First-principles data

| Formula | Symmetry | System | Functional | Remark | Result |
|---|---|---|---|---|---|
| HF₂⁻-induced splitting of the Si–N bond of the water-solvated silicon nitride cluster Si(OH)₂F-NHSiH₃ | - | microsolvated by 3 extra waters, 1 mol/L etchant, associative route | r2SCAN-D4/SMD//B3LYP-D4 | this method missed its lab check | Gibbs free energy of association of the separated reactants into the reactant complex at 25 °C -0.9 kJ/mol; ΔG_TS1 referenced to the separate reactants (Si–F bond making and H transfer, T = 25 °C) 25.1 kJ/mol; Gibbs free energy of the first intermediate (adduct) relative to the separated reactants at 25 °C -2.7 kJ/mol; G(TS2, 2 H transfers) − G(separated reactants) at 25 °C 11.7 kJ/mol; Gibbs free energy of the second intermediate (adduct) relative to the separated reactants at 25 °C -15.4 kJ/mol; Gibbs free energy of TS3 (Si-N bond cleavage) relative to the separated reactants at 25 °C -14.5 kJ/mol |
| the gas-phase reaction HfI4 + C6H5OH → Hf(OC6H5)I3 + HI | - | second reactant: a molecular model of a phenolic hydroxyl; surface modeled: an oxidised carbon mask, or a resist | transition-state theory with Eckart tunneling on ωB97M-V//ωB97X-D3(BJ) | not checked against measurements | log10 k_HPL at 100 °C (k in cm³/molecule/s) -15.8; log10 k_HPL at 200 °C (k in cm³/molecule/s) -15.6; log10 k_HPL at 300 °C (k in cm³/molecule/s) -15.4; log10 k_HPL at 400 °C (k in cm³/molecule/s) -15.2 |
| dissociative electron attachment to gas-phase TiF₄(NH₃) yielding F⁻ and TiF₃(NH₃) | - | - | r2SCAN-D4//ωB97X-D3(BJ) | not checked against measurements | 0 K thermochemical threshold energy 2.64 eV |
| InSb | F-43m | Ca on In's site at the intrinsic stacking fault on (111), charge -1 | r2SCAN (VASP) | - | Q_Bader(Ca), site nearest the fault plane 1.4 e; minimum Ca–Sb separation for the site nearest the fault plane 3.011 Å; off-site shift Δr(Ca) at the site closest to the fault 0.03 Å; Bader charge on Ca in the bulk-like region far from the fault 1.4 e; shortest Ca–Sb bond length far from the fault 3.003 Å; off-site shift Δr(Ca) at a site remote from the fault 0.01 Å |
| rutile cell of 8 TiO₂ formula units with 1 Ti replaced with Al and 1 H inserted interstitially | - | most stable configuration found, fully relaxed cell, P1 symmetry, parent rutile axes a ≤ b, monodomain response at 0 K and fixed strain | DFT-PBEsol | the same calculation in r2SCAN+rVV10 missed its lab check; undoped rutile TiO2 comes out much too soft | effective dielectric constant along the c axis over a ±1 MV/cm field range 153; field-induced polarization at 1 MV/cm along c (stiffer field polarity) 13.43 μC/cm²; energy-storage density W at E = 1 MV/cm (E ∥ c, stiffer polarity) 6.23 J/cm³; field-induced polarisation along c at 1 MV/cm, softer sense 13.55 μC/cm²; stored energy density at 1 MV/cm along c (softer field polarity) 6.24 J/cm³ |
| overall reaction MoO₂F₂(g) + (3/2) HCHO(g) → Mo(s) + (3/2) CO₂(g) + (1/2) H₂O(g) + 2 HF(g) | - | - | ωB97M(2) with measured sublimation enthalpies | the same calculation in ωB97M-V missed its lab check | reaction enthalpy at 298 K -0.99 eV |
| the second transition state in the aqueous cleavage of the Si-F bond of Si(OSiH3)2(OH)-F (a cluster model of fluorinated SiO2) by water | - | 3 further explicit waters, in pure water, associative path; at this point: 3 H transfers | B3LYP-D4/C-PCM | - | Si(central)–F(leaving) bond length 1.772 Å; magnitude of the imaginary frequency ν‡ 528 cm-1 |
| aqueous complexation reaction [Mo(H₂O)₆]³⁺ + F⁻ = [MoF(H₂O)₅]²⁺ + H₂O | - | - | ωB97M-V/SMD//B3LYP-D4 with no outer waters | this method missed its lab check; the method's mean absolute error on like measurements is 8.1 log units | log10 of the stability constant at 25 °C 22.0; standard Gibbs energy of reaction (ΔrG°) at 25 °C -125.5 kJ/mol |